GGA-PBEsol predicts that PbCdSTe in P3m1 has a lowest q = 0 optical phonon frequency ν_opt (minus sign if imaginary) of 12.46 cm⁻¹.
r²SCAN gives YLuO3 in Pnma (+3% (001) biaxial strain) a unit-cell parameter a of 6.030 Å, a b lattice parameter of 8.502 Å, a cell parameter along the c axis of 5.439 Å, a theoretical density of 7.429 g/cc, an avg. NN distance rNN of 2.198 Å and a shortest center-to-vertex distance in the Y coordination polyhedron of 2.226 Å.
PBEsol+DMFT predicts that NiSbSe in Pmn21 (at the lattice parameters of CuSbSe) has a largest long-lived d-shell local moment in the paramagnetic state of 0.163 Bohr magnetons, a maximum equal-time d-shell moment of 1.034 Bohr magnetons and a ratio of the quasiparticle effective mass to the band mass of 1.358.
r²SCAN gives Sr2CaPbTe4 in P2/m (+1% uniaxial deformation along [001]) a unit-cell parameter a of 8.038 Å, a b lattice parameter of 4.649 Å, a cell parameter along the c axis of 8.169 Å, a theoretical density of 5.383 g/cc, an avg. NN distance rNN of 3.272 Å and a shortest center-to-vertex distance in the Pb coordination polyhedron of 3.277 Å.
SG4 gives TaNb2Sb3 in Imm2 (at 6 gigapascals) a volume per atom of 19.8 A^3/atom.
GGA-PBEsol gives SnSi5C6 in P-4m2 (remark: without LO-TO splitting) an ω_max(Γ) of 894 cm⁻¹.
HSE gives GeSi3O8 in P-4 a calculated band gap of 7.13 eV.
HSE gives SrMgAgSn2 in I-4m2 (-3% uniaxial strain along [001]) (remark: doubtful) a total energy per atom referenced to zero strain of 6.727 meV atom⁻¹.
TASK predicts that Lu2S2Te in Immm (on the lattice of Sc2S2Te) has a calculated lowest direct band-gap energy E_dir of 2.628 eV.
HISS predicts that Cs3Rb2CuSb2 in R-3m (applied [0001]–[11-20] shear of +1.5%) has a calculated band gap of 1.82 eV.
SevenNet-l3i5 (machine-learned potential) predicts that NiIn2 in Fm-3m (at the lattice parameters of PdIn2) (remark: without LO-TO splitting) has an ω_max(Γ) of 92 cm⁻¹.
GGA-PBEsol gives TiIrRhIn in I-4m2 a volume per atom of 15.3 A^3/atom.
GLLB-SC gives TiGe2C3 in P63mc a hole effective mass (harmonic mean over directions) of 0.597 m_0.
r²SCAN predicts that Ag2CdO4 in I41/a has an average electron effective mass of 2.50 m_0.
GGA-PBEsol predicts that WAlS4 in Cmmm (applied [100]–[001] shear of +5.4%) has a density of states within about 0.2 eV of the Fermi energy of 0.610 states/eV per atom, a total energy per atom referenced to zero strain of 11.48 meV atom⁻¹ and a shear component of the stress tensor of 3.619 GPa.
r2SCAN+D3(BJ) predicts that TiN2O6F2 in P-3 (remark: doubtful) has an average electron effective mass of 5.98 m_0.